Simulation summary

r²SCAN+rVV10 gives Bi6MnSe10 (R-3m) an ab-plane hole mass of 0.67 m_e and a hole eff. mass (c direction) of 1.8 m_e. r2SCAN meta-GGA gives rhombohedral Li4NpSe8Y3 (#166) a mean Bader atomic volume of lithium of 4.1 Å³, a mean Bader atomic volume of yttrium of 15.0 Å³, a mean Bader atomic volume of neptunium of 21.4 Å³ and a mean Bader atomic volume of selenium of 36.8 Å³. r2SCAN meta-GGA gives rhombohedral FeO2Pt (#166) a mean combined spin moment of each Fe atom and the polarization it induces of 4.74 μB. r²SCAN shifted to the HSE06 gap predicts that orthorhombic F2HNa3 (#71) has a RI at 589 nm (along a) of 1.45, a refractive index n along [010] at λ = 589 nm of 1.43 and a RI at 589 nm (along c) of 1.43. r²SCAN+U gives triclinic CuO24P6Ti3V2 (#1) a mean Bader charge on copper atoms of 1.38 e, a mean Bader charge on titanium atoms of 2.47 e, a mean Bader charge on vanadium atoms of 1.66 e, a mean Bader charge on phosphorus atoms of 3.90 e and a mean Bader charge on oxygen atoms of -1.48 e. r²SCAN+rVV10 gives monoclinic RhTe6V2 (#12) a volume of 25.6 Å³/atom. r²SCAN shifted to the HSE06 gap predicts that triclinic Cs2F6INa (#2) has a RI (long-wavelength limit) of 1.58, an ion-clamped dielectric constant of 2.49, a real part of the complex refractive index at 589 nm of 1.60, an optical anisotropy Δn in the long-wavelength limit of 0.150, a birefringence (λ = 589 nm) of 0.162 and a ν_d of 44. r²SCAN+rVV10 gives monoclinic C7H4ONBr (#4) a mean Bader atomic volume of carbon of 10.1 Å³, a mean Bader atomic volume of hydrogen of 5.8 Å³, a mean Bader atomic volume of oxygen of 13.4 Å³, a mean Bader atomic volume of nitrogen of 15.6 Å³ and a mean Bader atomic volume of bromine of 34.3 Å³.